Simulation summary

chalcopyrite AgGaSe2 (I-42d) by self-consistent phonons (a learned potential corrected by r²SCAN, on DFT's structure as the potential relaxed it when warm) => onset temperature of phonon stability (SCPH, ML potential corrected to r²SCAN) 0.0 K, lattice anharmonicity σ at 300 K (SCPH with an r²SCAN-corrected force field, zero-point effects omitted) 0.28, static frequency of the softest cell-doubling mode at 300 K (SCPH, r2SCAN-corrected potential) 25 cm-1, static frequency of the lowest-lying zone-centre optic mode at 300 K by SCPH with an interatomic potential corrected to the r2SCAN level 23 cm-1, static frequency of the softest zone-centre optic mode, when that mode is polar, from SCPH at 300 K using an r²SCAN-corrected interatomic potential 23 cm-1, lowest static mode wavenumber in the superlattice at 300 K from SCPH using an r2SCAN-corrected machine-learned force field 20 cm-1